Calculated properties

Compound & Case & Method & Remark & Reaction energy of the ligand's uptake [eV] \\
\hline
amorphous Al2O3 film surface carrying 7.2 fluorine atoms per nm² & reaction Al(C2H5)2* + F* + C2H6(g) → Al(C2H5)3* + HF(g) at a top Al atom (originally bonded to 2 O and 2 F), 1.11 nm² supercell & rev-vdW-DF2//r2SCAN+rVV10 & not checked against measurements; a state may be metastable; one patch of a glass that a learned potential made; the surface is metastable, as it has a lower form & 3.34 \\
fluorinated m-HfO2(-111) with 18.3 F/nm² & reaction Hf* + F* + Ga(NMe2)3(g) → Hf(NMe2)* + GaF(NMe2)2(g) at a top Hf atom (originally bonded to already come out onto the surface, 6.3 Å from its site, and has 6 F), reconstructed surface, 1.31 nm² cell & RPBE//r2SCAN+rVV10 & not checked against measurements; the surface has many rebuilt forms, and lower ones may exist; the surface is metastable, as it has a lower form & 0.32 \\
amorphous HfF4 & reaction Hf* + F* + Hhfac(g) → Hf(hfac)* + HF(g) at a top Hf atom (originally bonded to 6 F), 1.39 nm² cell & RPBE//r2SCAN+rVV10 & not checked against measurements; one site of one small amorphous model & 0.18 \\
β-ZrF4(100) carrying one extra ZrF4 formula unit & reaction Zr(CH3)3* + F* + Al(CH3)3(g) → Zr(CH3)4* + AlF(CH3)2(g) at the added Zr atom (originally bonded to 6 F), 1.54 nm² supercell & rev-vdW-DF2//r2SCAN+rVV10 & not checked against measurements & 0.67 \\
(111)-oriented bixbyite In2O3 with a clean surface & reaction In* + HCOOH(g) → In(HCOO)* + H* (on O) at a top In atom (originally bonded to 5 O), 1.78 nm² supercell & HSE06-D3(BJ)//r2SCAN+rVV10 & not checked against measurements; a state may be metastable & -2.19 \\
5-coordinate surface site on α-AlF3(01-12) & reaction Al* + F* + SiH4(g) → AlH* + SiH3F(g) at a top Al atom (originally bonded to 5 F), 1.92 nm² supercell & ωB97M-V//r2SCAN+rVV10 & not checked against measurements; a state may be metastable & 1.18 \\
fluorinated β-Ga2O3(010), with 11.6 F per nm² & reaction Ga* + TMEDA(g) → Ga(TMEDA)* (TMEDA = tetramethylethylenediamine) at a top Ga atom (originally bonded to 3 F and 2 O), 1.37 nm² cell & HSE06-D3(BJ)//r2SCAN+rVV10 & not checked against measurements; the surface is metastable, as it has a lower form & -2.59 \\
α-cristobalite SiO2(101) slab with a surface concentration of 4.9 F atoms per nm² & reaction Si* + F* + H2(g) → SiH* + HF(g) at a top Si atom (originally bonded to 3 O and 1 F), 1.63 nm² supercell & r2SCAN+rVV10 & not checked against measurements & 1.46 \\